First-principles data

ωB97X-D3(BJ) predicts that the gas-phase ligand-exchange reaction WOCl4 + Ga(CH3)3 → WO(CH3)Cl3 + Ga(CH3)2Cl has a W-C distance (new bond in the first product) of 2.14 Å, a W-C Mayer bond order (new bond in the first product) of 1.02, a Hirshfeld charge on the W in the first product of 0.69 e, a Ga-Cl distance (new bond in the second product) of 2.17 Å, a Ga-Cl Mayer bond order (new bond in the second product) of 1.04 and a Hirshfeld charge on the Ga in the second product of 0.53 e.

ωB97X-D3(BJ) gives the gas-phase ligand-exchange reaction WO2(C2H5)Cl + Zn(C2H5)2 → WO2(C2H5)2 + Zn(C2H5)Cl a W-C distance (new bond in the first product) of 2.11 Å, a W-C Mayer bond order (new bond in the first product) of 1.00, a Hirshfeld charge on the W in the first product of 0.77 e, a Zn-Cl distance (new bond in the second product) of 2.11 Å, a Zn-Cl Mayer bond order (new bond in the second product) of 1.02 and a Hirshfeld charge on the Zn in the second product of 0.50 e.